{"compound": "adsorbate-free W(110)", "system": "surface W atom (bonded to 10 W, and to Si of the adsorbate; level with the adsorbate-free surface's top heavy atom) beside reacted Si(OEt)4 (split into C6H15O3Si (on W) and C2H5O (on W)), θ = 0.88 nm⁻²", "method": "r²SCAN ΔSCF on r²SCAN+rVV10 geometries", "remark": "its lab check passed, but had no case like this; other products may be lower", "W 4f7/2 core-level binding energy (CLBE, Fermi-level reference, aligned to one measured peak) [eV]": 30.85, "W 4f7/2 binding energy shift relative to the substrate peak [eV]": -0.54, "initial-state component of the W 4f7/2 binding energy shift with respect to the substrate line [eV]": -0.45, "final-state contribution to the W 4f7/2 core-level shift relative to the substrate peak [eV]": -0.09}